Computed values

Within PBEsol, Sn substituting for Co in fluorite-type CoSi2 in Fm-3m (1 in 8) is found to have a substitution energy of 4.07 eV.